Compound	Case	Theory	r_min(Si–C), centre to ligand [angstrom]	Largest Si-C separation between central Si and a ligand C [angstrom]	r_min(Si–N), centre to ligand [angstrom]	Largest Si-N separation between central Si and a ligand N [angstrom]	Partial charge on the central Si from IAO population analysis [e]	Bader partial charge on the Si centre [e]
gaseous SiMe3(iPr-amd)	iPr-amd: N,N'-diisopropylacetamidinato	PBE0-D3(BJ)	1.871	1.885	1.792	2.658	1.26	2.91